First-principles data

Q: What does r2SCAN meta-GGA give for RhOsEuSi$_{2}$ (space group I-4m2)?
A: The magnetization M is 1.37 μB/atom.

Task: estimate the r2SCAN meta-GGA result for Al$_{2}$InAg$_{6}$ (space group C2/c).
Answer: density of states at the Fermi energy 0.27 per eV per atom

Task: estimate the r2SCAN meta-GGA result for Sn$_{4}$Rh$_{5}$Sr$_{2}$ (space group Fmmm).
Answer: Bader partial charge averaged over Sr sites 1.43 e, Bader partial charge averaged over Rh sites -0.83 e and Bader partial charge averaged over Sn sites 0.32 e

Task: estimate the r2SCAN+rVV10 result for ThNiI (space group C2/m).
Answer: plasma energy ħω_p 1.72 eV, RMS Fermi velocity 2.82 ×10⁵ m/s, bulk resistivity × electron mean free path 47.6 ×10⁻¹⁶ Ω m², ħω_p,min 0.27 eV, maximum plasma energy ħω_p 2.42 eV and best-axis ρλ 25.3 ×10⁻¹⁶ Ω m²

Q: What does r2SCAN+rVV10 give for CsYSnI6 (space group P312)?
A: The electron effective mass for density of states calculations is 4.3 m_e, the conduction-band effective DOS at 300 K is 2.2e+20 cm^-3, the energy separation to the next conduction band is 0.11 eV, the effective hole mass is 3.8 m_e, the DOS effective mass m*$_{DOS}$ (holes) is 4.2 m_e and the effective density of states in the valence band at 300 K is 2.1e+20 cm^-3.

Task: estimate the r2SCAN meta-GGA result for AgFeBaP (space group P4/nmm).
Answer: Fe–P nearest-neighbor distance 2.32 Å, minimum Ag–Ag interatomic distance 2.77 Å and Ba–P nearest-neighbor distance 3.27 Å

Task: estimate the r2SCAN shifted to the HSE06 gap result for HfInCuS$_{3}$ (space group P2$_{1}$/m).
Answer: calculated absorption threshold measured from the band-gap energy 0.42 eV, photon energy at which the direct absorption coefficient reaches 10 μm⁻¹ 2.56 eV, direct-transition absorption coefficient α(589 nm) 3.7 per μm and ideal solar cell efficiency η (thickness L = 0.5 μm, direct absorption) 22.4 %

Q: What does r2SCAN meta-GGA give for Ta6WAl (space group Pm-3)?
A: The density of states at the Fermi energy is 0.83 per eV per atom.

Q: What does r2SCAN meta-GGA give for Y3PdZn3Si2 (space group P-62m)?
A: The intensity reflection coefficient at 450 nm is 49 %, the intensity reflection coefficient at 550 nm is 46 %, the intensity reflection coefficient at 633 nm is 49 % and the intensity reflection coefficient at 650 nm is 49 %.

Q: What does r2SCAN+rVV10 give for Na$_{2}$K$_{3}$RbI$_{6}$ (space group C2/m)?
A: The Na–I nearest-neighbor distance is 3.24 Å, the K–I nearest-neighbor distance is 3.38 Å and the Rb–I nearest-neighbor distance is 3.51 Å.

Q: What does r2SCAN+rVV10 give for C$_{7}$H$_{8}$Cl$_{3}$N (space group P2$_{1}$/c)?
A: The calculated smallest direct gap is 3.06 eV.

Task: estimate the r2SCAN meta-GGA result for IrY$_{2}$Si (space group Amm2).
Answer: Bader partial charge averaged over Y sites 1.64 e, Bader partial charge averaged over Ir sites -2.31 e and Bader partial charge averaged over Si sites -0.97 e

Q: What does r2SCAN meta-GGA give for Al$_{2}$CaSb$_{2}$O$_{7}$ (space group R32)?
A: The C11 is 140 GPa, the C12 is 70.6 GPa, the C13 is 22.5 GPa, the C33 is 118 GPa, the C44 is 17.3 GPa and the C14 is 1.7 GPa.

Task: estimate the r2SCAN+rVV10 result for Rb2TiBr5Cl (space group I4mm).
Answer: volume 30.5 Å³/atom

Q: What does r2SCAN+rVV10 give for bismuth fluoride (BiF$_{3}$) (space group Imm2)?
A: The a-axis hole mass m$_{h}$,a is 1.1 m_e, the m$_{h}$* (∥ b) is 2.0 m_e and the hole effective mass along [001] is 11 m_e.

Q: What does r2SCAN meta-GGA give for In$_{3}$Cu$_{3}$Sr (space group Pmmn)?
A: The CIELAB lightness L* is 81, the CIELAB a* is 7, the yellowness (b*) is -1 and the C* value in CIELAB color space is 7.

Q: What does r2SCAN meta-GGA give for HfZrRh2 (space group Amm2)?
A: The volume is 17.8 Å³/atom.

Q: What does r2SCAN meta-GGA give for Mo$_{2}$EuTlO$_{8}$ (space group P4/nnc)?
A: The magnetic moment at the Eu site is 5.99 Bohr magnetons.

Task: estimate the r2SCAN meta-GGA result for ZnCuY$_{3}$ (space group Cmcm).
Answer: C11 110 GPa, C12 40.0 GPa, C13 34.5 GPa, C22 89.1 GPa, C23 41.9 GPa and C33 107 GPa

Task: estimate the r2SCAN meta-GGA result for ErPdZn (space group P-62m).
Answer: Bader partial charge averaged over Er sites 1.59 e, Bader partial charge averaged over Pd sites -1.40 e and Bader partial charge averaged over Zn sites -0.19 e

Q: What does r2SCAN shifted to the HSE06 gap give for SrMnS2 (space group Cmcm)?
A: The long-wavelength index of refraction is 2.27, the electronic part of the relative permittivity (ε$_{el}$) is 5.14, the n at 589 nm is 2.39, the static electronic birefringence is 0.063, the double refraction for 589 nm light is 0.068 and the Abbe number V$_{d}$ is 14.

Task: estimate the r2SCAN+rVV10 result for PuNdSbI$_{2}$ (space group P3m1).
Answer: ΔE$_{f}$ -1.42 eV per atom

Q: What does r2SCAN+rVV10 give for HfBa$_{2}$S$_{4}$ (space group I4/mmm)?
A: The splitting of the top two valence bands is 0.08 eV.

Q: What does r2SCAN+U give for Na6MnO4 (space group P63mc)?
A: The C11 is 92.6 GPa, the C12 is 51.7 GPa, the C13 is 31.4 GPa, the C33 is 108 GPa and the C44 is 26.9 GPa.

Q: What does r2SCAN meta-GGA give for CuPt$_{2}$TiLa (space group I-4m2)?
A: The ρλ along the worst axis is 24.4 ×10⁻¹⁶ Ω m².

Task: estimate the r2SCAN meta-GGA result for GaZn$_{7}$Ca$_{2}$ (space group P-4m2).
Answer: ε$_{2}$ at 0.5 eV excluding the intraband (Drude) term 67, ε$_{2}$ at 0.75 eV excluding the intraband (Drude) term 41, ε$_{2}$ at 1 eV excluding the intraband (Drude) term 23, ε$_{2}$ at 1.25 eV excluding the intraband (Drude) term 21, ε$_{2}$ at 1.5 eV excluding the intraband (Drude) term 18 and ε$_{2}$ at 2 eV excluding the intraband (Drude) term 15

Task: estimate the r2SCAN meta-GGA result for ZnCu$_{2}$La$_{5}$ (space group I4/mcm).
Answer: La 5d PDOS per atom integrated over occupied states 2.5, barycentre of the filled part of the La 5d band referenced to the Fermi energy -1.31 eV, La 4f PDOS per atom integrated over occupied states 0.1, barycentre of the filled part of the La 4f band referenced to the Fermi energy -1.08 eV, Cu 3d PDOS per atom integrated over occupied states 9.6 and barycentre of the filled part of the Cu 3d band referenced to the Fermi energy -3.19 eV

Q: What does r2SCAN+rVV10 give for Fr2GeCl4 (space group I4/mmm)?
A: The ΔE$_{f}$ is -1.75 eV per atom.

Task: estimate the r2SCAN+SOC result for C$_{17}$H$_{15}$ClO$_{2}$ (space group P2$_{1}$).
Answer: VB spin splitting 0.00 meV and conduction-band spin splitting 0.00 meV

Task: estimate the r2SCAN+U result for SnFe$_{2}$MgO$_{6}$ (space group R3).
Answer: bulk modulus B 188 GPa

Task: estimate the r2SCAN meta-GGA result for Zn$_{5}$AuZr$_{6}$ (space group Immm).
Answer: plasma energy ħω_p 2.32 eV, RMS Fermi velocity 2.39 ×10⁵ m/s, bulk resistivity × electron mean free path 24.2 ×10⁻¹⁶ Ω m², ħω_p,min 2.12 eV, maximum plasma energy ħω_p 2.54 eV and best-axis ρλ 20.3 ×10⁻¹⁶ Ω m²

Q: What does r2SCAN meta-GGA give for Mg$_{2}$K$_{2}$Ge$_{2}$O$_{7}$ (space group P-31m)?
A: The magnitude of C$_{Q}$(Mg) is 0.434 MHz, the highest nuclear quadrupole resonance frequency of magnesium is 0.130 MHz, the EFG V$_{zz}$ (Ge) is 11.5 ×10²¹ V/m², the asymmetry parameter of the electric field gradient at Ge is 0.00, the magnitude of C$_{Q}$(Ge) is 54.7 MHz and the highest nuclear quadrupole resonance frequency of germanium is 9.12 MHz.